{"compound": "ErOs₂", "space_group": "No. 194", "system": "(0001) surface plane, terminated by half a plane of Os over Er", "method": "r2SCAN", "work function Φ [eV]": 2.8}
{"compound": "ordered zinc-blende In₀.₅Ga₀.₅As", "system": "Na interstitial migration, q = +1", "method": "RPA+ on r2SCAN's orbitals", "hopping barrier within the (0 0 1) plane [eV]": 0.82}
{"compound": "CsC₂O₂", "space_group": "No. 12", "system": "(111) surface plane, terminated by O over C, from the bulk band edges", "method": "HSE06", "CBM depth below vacuum [eV]": 1.1}
{"compound": "alpha-NaFeO2-type SrHfN₂", "system": "(101̄4) surface plane, terminated by N over SrHf, from the bulk band edges", "method": "r2SCAN", "E_vac − E_VBM [eV]": 2.9}
{"compound": "CaAl₄S₇", "space_group": "No. 31", "system": "Al-on-Ca antisite defect", "method": "r2SCAN with HSE06 band edges", "(+1/0) CTL above the VBM [eV]": 2.15, "(+1/0) CTL below the CBM [eV]": 2.37, "(0/−1) CTL above the VBM [eV]": 3.16, "(0/−1) CTL below the CBM [eV]": 1.36}
{"compound": "Al2O3", "space_group": "C2/m", "system": "Si migration by the interstitial mechanism, θ-phase, charge 0", "method": "r2SCAN", "E_mig along [0 1 0] [eV]": 0.33, "E_m in the (1 0 0) plane (upper bound) [eV]": 3.24}
{"compound": "zinc-blende aluminum arsenide", "space_group": "No. 216", "system": "C dopant on an As site adjacent to a Si dopant on an Al site", "method": "r2SCAN", "lowest energy found at a separation of 4.71 Å relative to the nearest-neighbor pair (charge state 0) [eV]": -0.02}
{"compound": "Heusler Ni₂ZrSn", "system": "(100) surface plane, terminated by 2 Ni over ZrSn and, on the other side, terminated by ZrSn over 2 Ni", "method": "r2SCAN", "mean specific surface energy [J m⁻²]": 1.91, "directionally averaged mean tensile surface stress f [N/m]": 1.8}
{"compound": "marcasite-type ruthenium diantimonide", "system": "(001) surface plane, terminated by RuSb₂ over RuSb₂, from the bulk band edges", "method": "HSE06", "CBM depth below vacuum [eV]": 4.0}
{"compound": "zinc-blende ZnTe", "system": "Fe at an interstitial site, at the chemical potential limit most favorable to the defect", "method": "r2SCAN+rVV10 with HSE06 band edges", "formation energy at the VBM for charge state +2 [eV]": 1.17, "formation energy at the VBM for charge state +1 [eV]": 1.32, "formation energy at the VBM for charge state 0 [eV]": 3.03, "formation energy at the VBM for charge state -1 [eV]": 5.08, "formation energy at the VBM for charge state -2 [eV]": 7.89}
{"compound": "KCdSb", "space_group": "No. 129", "system": "Sb-on-Cd antisite defect, at the chemical potential limit most favorable to the defect", "method": "r2SCAN+rVV10 with HSE06 band edges", "remark": "further charges may be stable", "energy of defect formation with the Fermi level at the gap centre [eV]": 1.10}
{"compound": "VPS4", "space_group": "C2/m", "method": "r2SCAN+rVV10", "hull distance [meV per atom]": 58, "cohesive energy [eV per atom]": 4.08, "calculated density [g cm⁻³]": 3.18}
{"compound": "Sn₆SiO₈", "space_group": "No. 216", "system": "(100) surface plane, terminated by half a plane of Sn over 2 O", "method": "r2SCAN", "unoccupied surface-state depth (E_c − E_ss) [eV]": 0.15, "scalar surface stress ½ Tr f (positive if tensile) [N/m]": 0.1}
{"compound": "wurtzite gallium nitride", "system": "Cd dopant on a Ga site adjacent to a Ga vacancy defect", "method": "HSE06", "remark": "Cd_Ga–v_Ga(0) can rearrange into a lower defect; the host may rearrange around Cd_Ga–v_Ga(0); Cd_Ga–v_Ga can rearrange into a lower defect", "total magnetisation (charge state 0) [μ_B]": 0}
{"compound": "CrIrCl6", "space_group": "C2", "method": "r2SCAN+U+rVV10", "absolute local spin moment on Cr including SOC [μ_B]": 2.75, "net spin moment with SOC [μB per formula unit]": 3.00}
{"compound": "Zn2WO4", "space_group": "C2/c", "system": "Zn on W's site", "method": "HSE06", "remark": "further charges may be stable", "(0/−2) CTL above the VBM [eV]": 1.37, "(0/−2) CTL below the CBM [eV]": 0.50}
{"compound": "chromium aluminum carbide MAX phase", "system": "(0001) surface plane, terminated by Al over Cr and, on the other side, terminated by Cr over C", "method": "r2SCAN", "mean specific surface energy [J m⁻²]": 2.44, "directionally averaged mean tensile surface stress f [N/m]": 0.6}
{"compound": "trirutile-type Al₂TeO₆", "system": "(101) surface plane, terminated by O over Al, O, O and Te", "method": "r2SCAN", "surface relaxation Δz of the outer O atoms (relative to the slab center, outward positive) [Å]": 0.04}
{"compound": "Ba(BF4)2", "space_group": "C2/m", "system": "interstitial H, in the growth that favours it most", "method": "r2SCAN with HSE06 band edges", "formation energy at the VBM for charge state +1 [eV]": -3.45, "formation energy at the VBM for charge state 0 [eV]": 3.33, "formation energy at the VBM for charge state -1 [eV]": 8.95}
{"compound": "zinc-blende indium phosphide", "space_group": "No. 216", "system": "P-on-In antisite defect", "method": "r2SCAN+rVV10 with HSE06 band edges", "number of unpaired electrons in the +2 charge state": 0.00, "number of unpaired electrons in the +1 charge state": 1, "number of unpaired electrons in the 0 charge state": 0.00}
{"compound": "2H-tungsten diselenide", "space_group": "No. 194", "system": "Sn dopant on a Se site", "method": "HSE06", "photoluminescence linewidth at room temperature for recombination of a conduction-band electron with the defect in charge state 0 [eV]": 0.20}
{"compound": "α-titanium nitride bromide", "system": "Br-on-N antisite defect", "method": "r2SCAN+rVV10 with HSE06 band edges", "remark": "further charges may be stable", "(+2/+1) CTL above the VBM [eV]": 1.56, "(+2/+1) CTL below the CBM [eV]": 0.04, "(+1/0) CTL below the CBM [eV]": 0.01}
{"compound": "BₓIn₁₋ₓP (x = 0.923)", "space_group": "No. 216", "system": "substitutionally disordered alloy", "method": "r2SCAN", "V/N [Å^3/atom]": 13}
{"compound": "Ba₃YMnS₆", "space_group": "No. 167", "system": "(112̄0) surface plane, terminated by 2 Ba over 2 S", "method": "r2SCAN+rVV10", "work function Φ [eV]": 3.2}